Task: estimate the HISS result for oxygen vacancy near the a-Al<sub>2</sub>O<sub>3</sub>/a-In<sub>3</sub>GaZn<sub>2</sub>O<sub>8</sub> interface (d<sub>int</sub> = 2.6 Å (in a-In<sub>3</sub>GaZn<sub>2</sub>O<sub>8</sub>, from interface #1)) (remark: one site in one model; a metastable level in HSE06; the glass itself may hold the carrier; the same calculation in HSE06 missed its lab check).
Answer: E(+1/0) − E<sub>V</sub>, with E<sub>V</sub> of amorphous In<sub>3</sub>GaZn<sub>2</sub>O<sub>8</sub> 2.62 eV

Task: estimate the hybrid DFT (HSE06) result for an O vacancy near the interface of amorphous HfO2 on amorphous In3GaZn2O8 (2.5 Å into the amorphous In3GaZn2O8 from interface 1, at a site bonded to 3 In + 1 Zn) (remark: one site in one model; one charge is only metastable; the glass itself may hold the carrier; a lower structure may be missing; this method missed its lab check).
Answer: E(+2/+1) − E<sub>V</sub>, with E<sub>V</sub> of amorphous In<sub>3</sub>GaZn<sub>2</sub>O<sub>8</sub> 2.42 eV, conduction band minimum of amorphous In<sub>3</sub>GaZn<sub>2</sub>O<sub>8</sub> minus the (+2/+1) charge transition level -0.15 eV, E(+2/+1) − E<sub>V</sub>, with E<sub>V</sub> of amorphous HfO<sub>2</sub> 2.73 eV, conduction band minimum of amorphous HfO<sub>2</sub> minus the (+2/+1) charge transition level 2.82 eV, E(+2/0) − E<sub>V</sub>, with E<sub>V</sub> of amorphous In<sub>3</sub>GaZn<sub>2</sub>O<sub>8</sub> 2.28 eV and conduction band minimum of amorphous In<sub>3</sub>GaZn<sub>2</sub>O<sub>8</sub> minus the (+2/0) charge transition level -0.01 eV